Calculated properties

| compound | symmetry | system | theory | remark | result |
|---|---|---|---|---|---|
| (110)-oriented Mn₂Ti₇ surface | C2/m | 11.5 Å slab | DFT-LDA | - | density of states N(E) averaged over approximately EF ± 0.2 eV 1.150 states/eV per atom |
| AlZnAuSc | - | film, in (110) orientation,, around 9 Å in thickness | r2SCAN meta-GGA | - | density of states N(E) averaged over approximately EF ± 0.2 eV 0.411 states/eV per atom |
| Zn₄Zr₅Mg | P4/mmm | - | DFT (PBEsol) | - | density of states N(E) averaged over approximately EF ± 0.2 eV 0.429 states/eV per atom; shear modulus (VRH average) 42.28 GPa; Hill-averaged Young's modulus 111.7 GPa; elastic stiffness constant C11 138.1 GPa; elastic stiffness constant C12 89.23 GPa; elastic stiffness constant C13 91.82 GPa |
| (100)-oriented Mn₃Si surface | Pmmn | 8.2 Å slab | DFT (PBEsol) | doubtful | density of states N(E) averaged over approximately EF ± 0.2 eV 0.985 states/eV per atom; degree of spin polarisation around EF -2.18 %; maximum site-projected spin moment 2.399 Bohr magnetons |
| GaZnIr | P-62m | - | r2SCAN+SOC | - | density of states N(E) averaged over approximately EF ± 0.2 eV 0.357 states/eV per atom |
| (11-20)-oriented LaCa₄Sr₂ surface | P3m1 | 9.7 Å slab | HSE06 hybrid DFT | - | density of states N(E) averaged over approximately EF ± 0.2 eV 1.126 states/eV per atom |
| (0001)-oriented SnGa₂Mn₂ surface | P-3m1 | 14.9 Å slab | optPBE-vdW | - | density of states N(E) averaged over approximately EF ± 0.2 eV 0.799 states/eV per atom; degree of spin polarisation around EF -42.33 %; maximum site-projected spin moment 3.021 Bohr magnetons |
| Zr3Fe2Au | - | (101) film, about 9 Å thick (on the ordered crystal's own axes) | r2SCAN meta-GGA | - | density of states N(E) averaged over approximately EF ± 0.2 eV 0.933 states/eV per atom |
| (10-10)-oriented AlCo₄W surface | P-3m1 | 12.0 Å slab | WC | - | density of states N(E) averaged over approximately EF ± 0.2 eV 1.389 states/eV per atom; degree of spin polarisation around EF -36.72 %; maximum site-projected spin moment 1.529 Bohr magnetons |
| (100)-oriented Sn₂La₄O surface | I4/mmm | 9.6 Å slab | HSE12s | - | density of states N(E) averaged over approximately EF ± 0.2 eV 0.981 states/eV per atom |
| (110)-oriented Ag₃Ti₂ surface | P4/nmm | 4.7 Å slab | r2SCAN meta-GGA | - | density of states N(E) averaged over approximately EF ± 0.2 eV 0.784 states/eV per atom; degree of spin polarisation around EF 19.23 %; maximum site-projected spin moment 1.373 Bohr magnetons |
| Sc6Ge2PTe3 | C2/m | (010) surface, 17.7 Å film | DFT-LDA | - | density of states N(E) averaged over approximately EF ± 0.2 eV 0.415 states/eV per atom |
| InZnZr₄ | C2/m | - | vdW-DF-C09 | - | density of states N(E) averaged over approximately EF ± 0.2 eV 0.897 states/eV per atom |
| NiPS | P21/c | (110) surface, 7.7 Å film | HSE06 hybrid DFT | - | density of states N(E) averaged over approximately EF ± 0.2 eV 0.169 states/eV per atom |
| (100)-oriented Zn₄Pt₂Ba surface | P4₂/mnm | 11.8 Å slab | r2SCAN-L | - | density of states N(E) averaged over approximately EF ± 0.2 eV 0.348 states/eV per atom |
| AlCuMg₂ | - | film, in (0001) orientation,, ca. 13 Å thick, in the ordered crystal's own setting, outermost Mg sites occupied by Cd | HISS | - | density of states N(E) averaged over approximately EF ± 0.2 eV 0.282 states/eV per atom |
| (100)-oriented Ag₃MnSe₄ surface | I-42m | 11.7 Å slab | AM05 | - | density of states N(E) averaged over approximately EF ± 0.2 eV 0.460 states/eV per atom; degree of spin polarisation around EF 51.55 %; maximum site-projected spin moment 3.240 Bohr magnetons |
| Sr4S3 | R-3m | (10-11) surface, 7.3 Å film | r2SCAN meta-GGA | doubtful | density of states N(E) averaged over approximately EF ± 0.2 eV 0.468 states/eV per atom |
| LaScPd2Ga2 | P-3m1 | (10-10) surface, 7.7 Å film | HSE03+SOC | - | density of states N(E) averaged over approximately EF ± 0.2 eV 0.689 states/eV per atom |
| (10-11)-oriented hexagonal Fe₃Ge surface | - | 6.0 Å slab | optPBE-vdW | - | density of states N(E) averaged over approximately EF ± 0.2 eV 1.049 states/eV per atom; degree of spin polarisation around EF -25.12 %; maximum site-projected spin moment 2.359 Bohr magnetons |
| (110)-oriented YLaCa₂ surface | P4mm | 10.5 Å slab | DFT (PBEsol) | - | density of states N(E) averaged over approximately EF ± 0.2 eV 1.500 states/eV per atom |
| Ti2In | P63/mmc | (11-20) surface, 4.7 Å film | r2SCAN meta-GGA | - | density of states N(E) averaged over approximately EF ± 0.2 eV 1.956 states/eV per atom |
| (001)-oriented Fe₄Mo surface | I4/mmm | 14.5 Å slab | r2SCAN meta-GGA | - | density of states N(E) averaged over approximately EF ± 0.2 eV 0.782 states/eV per atom; degree of spin polarisation around EF -22.12 %; maximum site-projected spin moment 3.222 Bohr magnetons |
| (001)-oriented rock-salt ZrN surface | Fm-3m | 6.8 Å slab | DFT (PBEsol) | - | density of states N(E) averaged over approximately EF ± 0.2 eV 0.321 states/eV per atom |
| (110)-oriented Ru₃Nb₅ surface | P4/mmm | 4.5 Å slab | WC | - | density of states N(E) averaged over approximately EF ± 0.2 eV 1.230 states/eV per atom |
| MgHf3Pt2 | Pmc21 | (010) surface, 8.0 Å film | r2SCAN meta-GGA | - | density of states N(E) averaged over approximately EF ± 0.2 eV 0.852 states/eV per atom |
| Cu₂PS₄ | I-42m | - | r2SCAN meta-GGA | - | density of states N(E) averaged over approximately EF ± 0.2 eV 0.940 states/eV per atom |
| (001)-oriented GaScY surface | Pnma | 8.2 Å slab | DFT (PBEsol) | - | density of states N(E) averaged over approximately EF ± 0.2 eV 1.326 states/eV per atom |
| Ca3Sn | P63/m | (10-10) surface, 12.4 Å film | HSE06 hybrid DFT | - | density of states N(E) averaged over approximately EF ± 0.2 eV 0.320 states/eV per atom |
| (0001)-oriented Rh₉TaPu₂ surface | P-3m1 | 13.6 Å slab | r2SCAN+D3(BJ)-ATM | - | density of states N(E) averaged over approximately EF ± 0.2 eV 1.813 states/eV per atom |
| AgAuTiMg | F-43m | - | DFT (PBEsol) | - | density of states N(E) averaged over approximately EF ± 0.2 eV 0.590 states/eV per atom; average band velocity magnitude at EF 3.665 10⁵ m/s; shear modulus (VRH average) 42.72 GPa; Hill-averaged Young's modulus 114.4 GPa; elastic stiffness constant C11 141.4 GPa; elastic stiffness constant C12 106.5 GPa |
| CuBaGe₃ | - | film, in (100) orientation,, ca. 9 Å thick, in the ordered crystal's own setting, outermost Cu sites occupied by Au | DFT-LDA | doubtful | density of states N(E) averaged over approximately EF ± 0.2 eV 0.285 states/eV per atom |